Computed values

## (2×2)-O_fcc/Ir(111) at θ_O = 0.25, surface Ir atom (bonded to O and 9 Ir, and to S of the adsorbate; 1.1 Å below the adsorbate-free surface's top heavy atom; one of 3 alike) beside reacted COS (split into CO (on Ir) and S (on Ir)), 0.98 nm⁻² coverage
RPBE ΔSCF on r²SCAN+rVV10 geometries results
remark: its lab check passed, but had no case like this; other products may be lower
Ir 4f7/2 binding energy (referenced to the Fermi level, calibrated to one measured line): 60.97 eV
binding energy offset of the iridium 4f7/2 photoemission peak from the substrate's own peak: 0.16 eV